With r²SCAN, we obtain for selenium at the arsenic position (Se_{As}) in ordered LaAs0.5Sb0.5 [No. 166] (sublattice concentration 1/7) a substitution energy of -1.26 eV. With r2SCAN+SOC, we obtain for gallium at the lead position (Ga_{Pb}) in PbO2 [No. 62] (sublattice concentration 1/8) (remark: doubtful: it includes the strain energy of another functional's geometry) a substitution energy of -0.38 eV. With optB88-vdW, we obtain for lead at the tin position (Pb_{Sn}) in Na10SrSn12 [No. 217] (sublattice concentration 1/24) (remark: doubtful: it includes the strain energy of another functional's geometry) a substitution energy of 0.21 eV. With LDA, we obtain for As substituting for Sb in CsNaSb [I4/mmm] (1 in 10) (remark: doubtful: it includes the strain energy of another functional's geometry) a substitution energy of 0.15 eV.